[r2SCAN on HSE06 geometries] zinc-blende SiGe, Pt(Si) center, an ordered alloy, charge +1, spin 1/2, about C3v symmetry, nucleus: Pt with 4 Ge at 2.42 to 2.43 Å, part of the defect and with the most spin (remark: transition-metal guests' couplings missed their lab check; sensitive to the k-mesh; the orbital term is left out, and may be large; in a test radical the isotropic part was over 25% off the all-electron value): anisotropic ¹⁹⁵Pt hyperfine coupling constant b (A∥ = a + 2b) = 236 MHz